Computed values

Rh2SiAs in Pmc21 by r2SCAN → shear modulus G 94.5 GPa, modulus of elasticity in tension 243 GPa, Poisson's ratio σ 0.29, mass density 8.71 g cm⁻³, K 189 GPa, universal anisotropy 0.17
Zn$_2$Ni$_2$Ge in P$\bar{3}$m1, trigonal by r2SCAN → shear modulus G 61.5 GPa, modulus of elasticity in tension 161 GPa, Poisson's ratio σ 0.31, mass density 7.92 g cm⁻³, K 138 GPa, universal anisotropy 0.26